Computed values

According to HSE06+D3(BJ), HfPt2S3Se3 [Cm] has a calculated minimum direct band gap of 1.501 eV and a harmonic average of the effective mass of holes over crystal directions of 0.521 mₑ.